Simulation summary

| formula | symmetry | theory | formation enthalpy [eV per atom] | expt. |
|---|---|---|---|---|
| Mg2Sn2As3P | No. 5 | r²SCAN | -0.41 | - |
| SnMoO2 | No. 12 | r2SCANh | -1.35 | - |
| antiperovskite Y3SnC | - | r²SCAN | -0.78 | - |
| cubic PbTiO3 | Pm-3m | r2SCAN+rVV10 | -2.58 | PbTiO3 (distorted CaTiO3 type, P4mm): formation enthalpy -286.5 kcal/mol (298 K) |
| CsZnPO4 (cesium zinc orthophosphate) | No. 33 | r²SCAN | -2.31 | - |
| V2NH | P-3m1 | r²SCAN | -0.77 | - |
| LaTi4Se8 | No. 5 | r²SCAN | -1.52 | - |
| D019 Zr3Al | - | r²SCAN | -0.30 | - |
| MgCd2Se3 | No. 36 | r2SCAN+rVV10 | -0.97 | - |
| Y6FeSi2S14 | No. 143 | r²SCAN | -1.83 | - |
| LiY6Ni2 | No. 71 | PBEsol | -0.18 | - |
| Hf2ZrC3 | No. 164 | r²SCAN | -1.05 | - |
| BiScO3 (bismuth scandium oxide) | No. 15 | r2SCAN+rVV10 | -2.62 | - |
| SbAsTe3 | No. 160 | HSE06+D3 | -0.05 | - |
| Li3CaGa2 | No. 12 | r²SCAN | -0.32 | - |
| Y2Mo3O12 (yttrium molybdate) | No. 32 | r2SCANh | -2.71 | - |